Calculated properties

cubic LaYAgAu [F-43m] was studied in DFT-r2SCAN, where its D(EF) with spin-orbit interaction equals 0.58 per eV per atom.

Within DFT-r2SCAN, EuAl2AmO6 [Imm2] is found to have a D(EF) with spin-orbit interaction of 0.65 per eV per atom.

Within DFT-r2SCAN, monoclinic ZrTaRu2Si2 [Pm] is found to have a D(EF) with spin-orbit interaction of 0.45 per eV per atom and a cohesive energy per atom with spin-orbit coupling (SOC) of 6.60 eV/atom.

monoclinic Sn4AsSeS2 [P2/m] was studied in r2SCAN+rVV10, where its D(EF) with spin-orbit interaction equals 0.31 per eV per atom.

Ca2Au4Zn3 [Cmce] was studied in DFT-r2SCAN, where its D(EF) with spin-orbit interaction equals 0.32 per eV per atom.

hexagonal Ca6Sn2P [P-62m] was studied in DFT-r2SCAN, where its D(EF) with spin-orbit interaction equals 0.38 per eV per atom.

Y3ScSn2 [Ibam] was studied in DFT-r2SCAN, where its D(EF) with spin-orbit interaction equals 0.61 per eV per atom.

orthorhombic Ni12SnB5 [Immm] was studied in DFT-r2SCAN, where its D(EF) with spin-orbit interaction equals 0.52 per eV per atom.

Within DFT-r2SCAN, Ca2Ir4CuGe3 [P-4m2] is found to have a D(EF) with spin-orbit interaction of 0.37 per eV per atom.

Within DFT-r2SCAN, orthorhombic RhPt3B [Immm] is found to have a D(EF) with spin-orbit interaction of 0.84 per eV per atom and a cohesive energy per atom with spin-orbit coupling (SOC) of 5.49 eV/atom.

Within DFT-r2SCAN, trigonal CeAuSiH [P-3m1] is found to have a D(EF) with spin-orbit interaction of 0.23 per eV per atom.

monoclinic Sc5NpN6 [C2/m] was studied in DFT-r2SCAN, where its D(EF) with spin-orbit interaction equals 0.18 per eV per atom.